First-principles data

SiH2F2 adsorbed on Mo(321) was studied in detailed balance with unit sticking on optB88-vdW//rev-vdW-DF2 (remark: the same calculation in rev-vdW-DF2 missed its lab check on binding energies; some starts fell apart, so it may be short-lived), where its log10 of the desorption rate constant in s⁻¹ at 200 °C equals -4.0, its log10 of the desorption rate constant in s⁻¹ at 300 °C equals -0.4 and its log10 of the desorption rate constant in s⁻¹ at 400 °C equals 2.0.
Ru(0001) with adsorbed CH₂ICHO was studied in detailed balance with unit sticking on optB88-vdW//rev-vdW-DF2 (remark: the same calculation in rev-vdW-DF2 missed its lab check on binding energies; some starts fell apart, so it may be short-lived), where its log10 of the desorption rate constant in s⁻¹ at 200 °C equals -3.1, its log10 of the desorption rate constant in s⁻¹ at 300 °C equals 0.6 and its log10 of the desorption rate constant in s⁻¹ at 400 °C equals 3.2.
Ni(CH2CHCH2)Cp adsorbed on Ni(111) was studied in detailed balance with unit sticking on rev-vdW-DF2 (remark: this method missed its lab check on binding energies), where its log10 of the desorption rate constant in s⁻¹ at 200 °C equals 5.5, its log10 of the desorption rate constant in s⁻¹ at 300 °C equals 7.4 and its log10 of the desorption rate constant in s⁻¹ at 400 °C equals 8.8.
Within detailed balance with unit sticking on rev-vdW-DF2, AlH2Cp adsorbed on Al-terminated Al3Ta(110) (remark: this method missed its lab check on binding energies) is found to have a log10 of the desorption rate constant in s⁻¹ at 200 °C of -7.7, a log10 of the desorption rate constant in s⁻¹ at 300 °C of -3.2 and a log10 of the desorption rate constant in s⁻¹ at 400 °C of -0.1.
EtCpH on Rh(211) (EtCpH: 1-ethylcyclopentadiene) was studied in detailed balance with unit sticking on rev-vdW-DF2 (remark: this method missed its lab check on binding energies), where its log10 of the desorption rate constant in s⁻¹ at 200 °C equals -12.5, its log10 of the desorption rate constant in s⁻¹ at 300 °C equals -7.1 and its log10 of the desorption rate constant in s⁻¹ at 400 °C equals -3.3.
TaI₃(ads) on nitrogen-terminated ε-TaN(101̄1) was studied in detailed balance with unit sticking on RPBE//rev-vdW-DF2 (remark: the same calculation in rev-vdW-DF2 missed its lab check on binding energies; some starts fell apart, so it may be short-lived), where its log10 of the desorption rate constant in s⁻¹ at 200 °C equals -29.6, its log10 of the desorption rate constant in s⁻¹ at 300 °C equals -21.1 and its log10 of the desorption rate constant in s⁻¹ at 400 °C equals -15.2.
atomic iodine adsorbed on copper (111) was studied in detailed balance with unit sticking on optB88-vdW//rev-vdW-DF2 (remark: the same calculation in rev-vdW-DF2 missed its lab check on binding energies), where its log10 of the desorption rate constant in s⁻¹ at 200 °C equals -15.7, its log10 of the desorption rate constant in s⁻¹ at 300 °C equals -10.6 and its log10 of the desorption rate constant in s⁻¹ at 400 °C equals -7.0.
CH₂NH adsorbed on the (010) surface of ScSi with mixed Sc/Si termination (lattice parameters c < a < b) was studied in detailed balance with unit sticking on RPBE//rev-vdW-DF2 (remark: the same calculation in rev-vdW-DF2 missed its lab check on binding energies), where its log10 of the desorption rate constant in s⁻¹ at 200 °C equals 4.7, its log10 of the desorption rate constant in s⁻¹ at 300 °C equals 6.8 and its log10 of the desorption rate constant in s⁻¹ at 400 °C equals 8.2.
adsorbed TiI₃ on the Al-terminated γ-TiAl(110) surface was studied in detailed balance with unit sticking on rev-vdW-DF2 (remark: this method missed its lab check on binding energies), where its log10 of the desorption rate constant in s⁻¹ at 200 °C equals -14.1, its log10 of the desorption rate constant in s⁻¹ at 300 °C equals -8.6 and its log10 of the desorption rate constant in s⁻¹ at 400 °C equals -4.7.
Within detailed balance with unit sticking on r2SCAN+rVV10//rev-vdW-DF2, AlH2I adsorbed on Al/Rh-terminated RhAl(110) (remark: the same calculation in rev-vdW-DF2 missed its lab check on binding energies; a bond is so stretched that an adsorbate may be little more than its pieces; some starts fell apart, so it may be short-lived) is found to have a log10 of the desorption rate constant in s⁻¹ at 200 °C of -22.4, a log10 of the desorption rate constant in s⁻¹ at 300 °C of -15.7 and a log10 of the desorption rate constant in s⁻¹ at 400 °C of -11.0.
Al(EtCp)(CH3)2 adsorbed on Al-terminated RuAl(100) was studied in detailed balance with unit sticking on r2SCAN+rVV10//rev-vdW-DF2 (remark: the same calculation in rev-vdW-DF2 missed its lab check on binding energies), where its log10 of the desorption rate constant in s⁻¹ at 200 °C equals 1.3, its log10 of the desorption rate constant in s⁻¹ at 300 °C equals 4.5 and its log10 of the desorption rate constant in s⁻¹ at 400 °C equals 6.8.
NiCp2 adsorbed on Si-terminated NiSi2(111) was studied in detailed balance with unit sticking on optB88-vdW//rev-vdW-DF2 (remark: the same calculation in rev-vdW-DF2 missed its lab check on binding energies), where its log10 of the desorption rate constant in s⁻¹ at 200 °C equals 6.1, its log10 of the desorption rate constant in s⁻¹ at 300 °C equals 8.2 and its log10 of the desorption rate constant in s⁻¹ at 400 °C equals 9.8.
CH3OH adsorbed on Ni/Si-terminated NiSi(010) (axes b < a < c) was studied in detailed balance with unit sticking on optB88-vdW//rev-vdW-DF2 (remark: the same calculation in rev-vdW-DF2 missed its lab check on binding energies), where its log10 of the desorption rate constant in s⁻¹ at 200 °C equals 7.6, its log10 of the desorption rate constant in s⁻¹ at 300 °C equals 9.1 and its log10 of the desorption rate constant in s⁻¹ at 400 °C equals 10.1.
Within detailed balance with unit sticking on r2SCAN+rVV10//rev-vdW-DF2, SiBr₂ adsorbate on NbSi₂(101̄2), Si-terminated (remark: the same calculation in rev-vdW-DF2 missed its lab check on binding energies) is found to have a log10 of the desorption rate constant in s⁻¹ at 200 °C of -7.4, a log10 of the desorption rate constant in s⁻¹ at 300 °C of -3.2 and a log10 of the desorption rate constant in s⁻¹ at 400 °C of -0.3.
PH₃ adsorbate on CoSi₂(111), Si-terminated was studied in detailed balance with unit sticking on RPBE//rev-vdW-DF2 (remark: the same calculation in rev-vdW-DF2 missed its lab check on binding energies), where its log10 of the desorption rate constant in s⁻¹ at 200 °C equals 9.7, its log10 of the desorption rate constant in s⁻¹ at 300 °C equals 10.9 and its log10 of the desorption rate constant in s⁻¹ at 400 °C equals 11.7.
Within detailed balance with unit sticking on rev-vdW-DF2, the Mo₂N(001) slab (β phase, Mo/N termination) with PF₃ adsorbed (remark: this method missed its lab check on binding energies; some starts fell apart, so it may be short-lived) is found to have a log10 of the desorption rate constant in s⁻¹ at 200 °C of 1.4, a log10 of the desorption rate constant in s⁻¹ at 300 °C of 4.0 and a log10 of the desorption rate constant in s⁻¹ at 400 °C of 5.8.
Within detailed balance with unit sticking on RPBE//rev-vdW-DF2, HF adsorbed on Mo/Si-terminated tetragonal MoSi2(110) (remark: the same calculation in rev-vdW-DF2 missed its lab check on binding energies) is found to have a log10 of the desorption rate constant in s⁻¹ at 200 °C of 13.9, a log10 of the desorption rate constant in s⁻¹ at 300 °C of 14.0 and a log10 of the desorption rate constant in s⁻¹ at 400 °C of 14.0.
Within detailed balance with unit sticking on rev-vdW-DF2, Co(iPr-amd)2 adsorbed on Co(0001) (iPr-amd: N,N'-diisopropylacetamidinate) (remark: this method missed its lab check on binding energies) is found to have a log10 of the desorption rate constant in s⁻¹ at 200 °C of -10.8, a log10 of the desorption rate constant in s⁻¹ at 300 °C of -5.1 and a log10 of the desorption rate constant in s⁻¹ at 400 °C of -1.2.
Within detailed balance with unit sticking on rev-vdW-DF2, surface-bound SiBrCl₃ on silicon-terminated C54-TiSi₂(111) (remark: this method missed its lab check on binding energies) is found to have a log10 of the desorption rate constant in s⁻¹ at 200 °C of 12.8, a log10 of the desorption rate constant in s⁻¹ at 300 °C of 13.3 and a log10 of the desorption rate constant in s⁻¹ at 400 °C of 13.7.
Within detailed balance with unit sticking on RPBE//rev-vdW-DF2, Al(EtCp) adsorbed on Al/Ir-terminated IrAl(110) (remark: the same calculation in rev-vdW-DF2 missed its lab check on binding energies) is found to have a log10 of the desorption rate constant in s⁻¹ at 200 °C of -8.9, a log10 of the desorption rate constant in s⁻¹ at 300 °C of -4.3 and a log10 of the desorption rate constant in s⁻¹ at 400 °C of -1.0.
O2 adsorbed on Hf/N-terminated HfN(100) was studied in detailed balance with unit sticking on rev-vdW-DF2 (remark: this method missed its lab check on binding energies; the program warned about an electronic state), where its log10 of the desorption rate constant in s⁻¹ at 200 °C equals -27.1, its log10 of the desorption rate constant in s⁻¹ at 300 °C equals -19.5 and its log10 of the desorption rate constant in s⁻¹ at 400 °C equals -14.1.
SiClF₃ on Si-terminated tetragonal WSi₂(112) was studied in detailed balance with unit sticking on optB88-vdW//rev-vdW-DF2 (remark: the same calculation in rev-vdW-DF2 missed its lab check on binding energies), where its log10 of the desorption rate constant in s⁻¹ at 200 °C equals 12.4, its log10 of the desorption rate constant in s⁻¹ at 300 °C equals 12.9 and its log10 of the desorption rate constant in s⁻¹ at 400 °C equals 13.2.
AlH(CH₃)Cl on Al/Ni-terminated NiAl(110) was studied in detailed balance with unit sticking on optB88-vdW//rev-vdW-DF2 (remark: the same calculation in rev-vdW-DF2 missed its lab check on binding energies), where its log10 of the desorption rate constant in s⁻¹ at 200 °C equals -1.9, its log10 of the desorption rate constant in s⁻¹ at 300 °C equals 1.4 and its log10 of the desorption rate constant in s⁻¹ at 400 °C equals 3.7.
Within detailed balance with unit sticking on r2SCAN+rVV10//rev-vdW-DF2, MeCpH adsorbed on Ir(111) (MeCpH: 1-methylcyclopentadiene) (remark: the same calculation in rev-vdW-DF2 missed its lab check on binding energies) is found to have a log10 of the desorption rate constant in s⁻¹ at 200 °C of -11.5, a log10 of the desorption rate constant in s⁻¹ at 300 °C of -6.2 and a log10 of the desorption rate constant in s⁻¹ at 400 °C of -2.4.
cyclo[CH(SiI₃)CHCHCHCH] adsorbate on the Si-terminated (110) surface of Mo₃Si was studied in detailed balance with unit sticking on rev-vdW-DF2 (remark: this method missed its lab check on binding energies), where its log10 of the desorption rate constant in s⁻¹ at 200 °C equals -6.0, its log10 of the desorption rate constant in s⁻¹ at 300 °C equals -1.8 and its log10 of the desorption rate constant in s⁻¹ at 400 °C equals 1.1.
SiCl3I adsorbed on Si-terminated PtSi(011) (axes b < a < c) was studied in detailed balance with unit sticking on optB88-vdW//rev-vdW-DF2 (remark: the same calculation in rev-vdW-DF2 missed its lab check on binding energies), where its log10 of the desorption rate constant in s⁻¹ at 200 °C equals 10.9, its log10 of the desorption rate constant in s⁻¹ at 300 °C equals 11.8 and its log10 of the desorption rate constant in s⁻¹ at 400 °C equals 12.4.
Within detailed balance with unit sticking on RPBE//rev-vdW-DF2, AlHCl₂ on Al/Co-terminated CoAl(110) (remark: the same calculation in rev-vdW-DF2 missed its lab check on binding energies) is found to have a log10 of the desorption rate constant in s⁻¹ at 200 °C of -4.0, a log10 of the desorption rate constant in s⁻¹ at 300 °C of -0.5 and a log10 of the desorption rate constant in s⁻¹ at 400 °C of 2.0.
H₂ on Al/Sc-terminated Al₃Sc(111) was studied in detailed balance with unit sticking on RPBE//rev-vdW-DF2 (remark: the same calculation in rev-vdW-DF2 missed its lab check on binding energies), where its log10 of the desorption rate constant in s⁻¹ at 200 °C equals 13.8, its log10 of the desorption rate constant in s⁻¹ at 300 °C equals 13.8 and its log10 of the desorption rate constant in s⁻¹ at 400 °C equals 13.8.
SiH₄ adsorbed on CsCl-type RuSi(110) with Ru/Si termination was studied in detailed balance with unit sticking on RPBE//rev-vdW-DF2 (remark: the same calculation in rev-vdW-DF2 missed its lab check on binding energies; some starts fell apart, so it may be short-lived), where its log10 of the desorption rate constant in s⁻¹ at 200 °C equals 6.3, its log10 of the desorption rate constant in s⁻¹ at 300 °C equals 7.9 and its log10 of the desorption rate constant in s⁻¹ at 400 °C equals 9.1.
Within detailed balance with unit sticking on optB88-vdW//rev-vdW-DF2, CO on Co/Si-terminated CoSi(100) (remark: the same calculation in rev-vdW-DF2 missed its lab check on binding energies) is found to have a log10 of the desorption rate constant in s⁻¹ at 200 °C of -5.2, a log10 of the desorption rate constant in s⁻¹ at 300 °C of -1.6 and a log10 of the desorption rate constant in s⁻¹ at 400 °C of 0.9.